Compound, Space group, Case, Functional, Remark, Result
the aqueous cleavage of the Ge-O bond of Ge(OH)3-OGe(OH)3 (a cluster model of GeO2) by OH⁻, -, "2 further explicit waters, etchant at 1 mol/L, associative path", ωB97M-V/C-PCM//B3LYP-D4, this method missed its lab check, Gibbs energy of activation at 25 °C taken as the largest increase from the reactants or any preceding minimum 33.3 kJ mol⁻¹; log10 of the reaction rate per bond in 1/s from the Eyring equation at 25 °C with 1 M etchant 7.0
cleavage of the Ge-N bond by aqueous F⁻ in the GeF₃-NH₂ cluster model of an oxidized Ge nitride surface, -, "explicit solvation by 3 further H2O, 1 mol dm⁻³ etchant, by an associative mechanism", ωB97M-V/SMD//B3LYP-D4, this method missed its lab check, "electronic energy of the fourth transition state relative to the separated reactants (Ge-F forms) -117.0 kJ/mol; ΔE(INT4, adduct) vs. separated reactants -188.5 kJ mol⁻¹; electronic energy change from the separated reactants to the fifth transition state (germanium–nitrogen bond cleavage) -107.0 kJ mol⁻¹; relative electronic energy of the product complex (separated reactants set to zero) -177.6 kJ mol⁻¹"
P-4m2 phase of GaAlAs₂ with silicon substituted for 3.12% of its arsenic atoms (6.8×10²⁰ dopants per cm³), -, "ordered alloy phase, periodic dopants in the neutral charge state, undoped r2SCAN lattice vectors, spin-orbit effects omitted", TASK on r2SCAN geometries, not checked against measurements, energy difference between the valence band edge and the Fermi level (Ev − EF) 0.176 eV; Fermi level position below the conduction band minimum 2.100 eV
2H-AlN, -, "Li–Hf complex (Li_Al–Hf_Al), lowest-energy configuration for each charge state", r²SCAN, not checked against measurements, "ΔV_rel (q = +1, EF = EV) 10.8 Å^3; relaxation volume of the defect with charge +1, electron chemical potential at the CBM 17.6 Å^3; strain derivative of the defect formation energy, dE_f/dε, for biaxial tension in the (001) plane, q = +1, EF at the VBM -213 meV/%; minimum ∂E_form/∂ε over orientations, uniaxial tension along [100] with lateral relaxation, charge state +1, Fermi level at Ev -78 meV/%; upper limit over orientations of the formation energy vs. tensile strain slope, uniaxial stress along [100], charge +1, Fermi energy at the valence band edge -71 meV/%"
"adsorbed Ta monomer on compressively strained Al(111) (1.5%, biaxial)", -, -, transition-state theory on PBEsol, "not checked against measurements; the prefactor is assumed, and may be tenfold off", site-to-site jump frequency per path along the easiest direction at 25 °C 5.9e+09 s⁻¹; site-to-site jump frequency per path along the easiest direction at 100 °C 3e+10 s⁻¹; site-to-site jump frequency per path along the easiest direction at 250 °C 2.1e+11 s⁻¹; site-to-site jump frequency per path along the easiest direction at 400 °C 6.4e+11 s⁻¹
monoclinic ZrO₂, -, "O-site F (F_O), on O bonded to 3 Zr at 2.09 Å on average, magnetization 0 μB per cell at charge +1 and 1 μB per cell at charge 0", HISS, such values missed their lab check, "lattice relaxation energy in charge state +1, starting from the relaxed structure of charge state 0 0.98 eV; Huang-Rhys parameter for charge state +1, from the relaxed geometry of charge state 0 18; effective phonon energy ħΩ in charge state +1, along the +1/0 configuration coordinate 47 meV; effective phonon energy ħΩ in charge state 0, along the +1/0 configuration coordinate 43 meV"
H-terminated Si(100)-(2×1) (one H per dimer atom), -, "band of the symmetric Si-Cl stretch of Cl bonded to Si (mixed with the Si-Si stretch of Si bonded to three Cl and Si; motion of the slab's own bonds; one mode per cell) at the reacting site after the step Si-H* + SiCl4 → Si-SiCl3* + HCl, simulation cell of 1.2 nm²", rev-vdW-DF2, the product may have lower forms, bond length averaged over the stretching bonds 2.067 Å
clean Cu(100) single-crystal surface, -, "ordered monolayer of the phosphonic acid C11H23O3P (R-PO(OH)2 → RPO3H* + ½ H2, R = undec-10-enyl), molecular coverage 3.94 nm⁻², 1 per periodic cell", rev-vdW-DF2, -, tail gauche bond count 0 per cell; number of adsorbate–surface bonds averaged over the molecules 3 per molecule; mean molecule–substrate oxygen–copper bond distance 2.12 Å
ZnInGaO₄, "R3m, No. 160", "O-site Br (Br_O), ordered model, O site with 1 Ga and 3 Zn neighbors, q = +1, defect density 1e20 cm⁻³, without phonon-carrier scattering", HSE06 (partly with r2SCAN force constants) + T-matrix and Boltzmann transport, "the same calculation in r2SCAN missed its lab check on dopants that give free carriers; the real, disordered material conducts heat much less well", mean phonon-defect scattering rate τ⁻¹ at 0.5 THz from the mass perturbation VM alone 0.0048 ns⁻¹; mean phonon-defect scattering rate τ⁻¹ at 1 THz from the mass perturbation VM alone 0.082 ns⁻¹; mean phonon-defect scattering rate τ⁻¹ at 1.5 THz from the mass perturbation VM alone 0.49 ns⁻¹; mean phonon-defect scattering rate τ⁻¹ at 2 THz from the mass perturbation VM alone 1.8 ns⁻¹; mean phonon-defect scattering rate τ⁻¹ at 3 THz from the mass perturbation VM alone 10 ns⁻¹; mean phonon-defect scattering rate τ⁻¹ at 4 THz from the mass perturbation VM alone 28 ns⁻¹
lone Sn adatom at a square-microfaceted A step on Pd(111), -, -, transition-state theory on PBEsol, the same calculation in r2SCAN+rVV10 missed its lab check on barriers, edge-diffusion jump rate per path along the base of the step at 25 °C 220000 s⁻¹; edge-diffusion jump rate per path along the base of the step at 100 °C 5.9e+06 s⁻¹; edge-diffusion jump rate per path along the base of the step at 250 °C 2.5e+08 s⁻¹; edge-diffusion jump rate per path along the base of the step at 400 °C 2e+09 s⁻¹
normal spinel MgAl₂O₄, -, "Mg-site K (K_Mg), chemical potentials referenced to the elemental phases", r2SCAN with HSE06 band edges, not converged with the cell's size; not checked against measurements, defect formation energy with EF halfway between the VBM and CBM 5.88 eV; lowest-formation-energy charge state at midgap -1 e
zinc-blende GaP, -, "H–vacancy complex (Hᵢ–V_P), charge +2, atom: Ga with 3 P at 2.29 to 2.30 Å, 2.8 Å from the defect", HSE06 ΔSCF on r2SCAN geometries, "such values missed their lab check, which had only other elements; one k-point can split like atoms by about 0.3 eV", ΔEB(Ga 2p) relative to the perfect crystal 1.25 eV